DFT results

HSE06 on r²SCAN geometries predicts that the 24 Zn atoms in amorphous InGaZnO4 (cooled at 3 K/ps) (defect-free, quenched sample 6) (remark: such values missed their lab check; a learned potential made the glass) has a mean absolute ⁶⁷Zn quadrupolar coupling constant C_Q over all sites of 21.6 MHz, a mean abs(C_Q) of ⁶⁷Zn (16 sites, Zn–O CN = 4) of 21.7 MHz and a mean abs(C_Q) of ⁶⁷Zn (7 sites, Zn–O CN = 5) of 16.8 MHz.

HSE06 on r²SCAN geometries predicts that the 24 Zn atoms in amorphous mixed oxide of indium, gallium and zinc in the atomic proportions 5:1:3 (defect-free, quenched sample 6) (remark: such values missed their lab check; a learned potential made the glass) has a mean absolute ⁶⁷Zn quadrupolar coupling constant C_Q over all sites of 20.1 MHz, a mean abs(C_Q) of ⁶⁷Zn (16 sites, Zn–O CN = 4) of 22.8 MHz and a mean abs(C_Q) of ⁶⁷Zn (8 sites, Zn–O CN = 5) of 14.8 MHz.